Calculations on a vacancy of N in wurtzite AlN (space group P63mc) (charge -2, spin 1/2, about Cs symmetry, nucleus: N with 4 Al at 1.87 to 2.02 Å, 2.02 Å from the atom with the most spin, mean of 2 alike) with PBEsol on HSE06 geometries yield a ¹⁴N isotropic hyperfine coupling constant of 15.4 MHz, a ¹⁴N dipolar HFCC A_dip (A∥ = A_iso + 2A_dip) of 1.22 MHz and a local spin population from Voronoi analysis of 0.031 electrons. Calculations on Li replacing Ga in wurtzite gallium nitride (space group P6_3mc) (charge -1, spin 1/2, about C3v symmetry, nucleus: N with 3 Ga at 1.94 Å, with the most spin) with DD-PBE0 on HSE06 geometries yield a ¹⁴N isotropic hyperfine coupling constant of 26.9 MHz, a ¹⁴N dipolar HFCC A_dip (A∥ = A_iso + 2A_dip) of 35.1 MHz, a quadrupolar coupling constant CQ for nitrogen-14 of 4.00 MHz and a local spin population from Voronoi analysis of 0.751 electrons.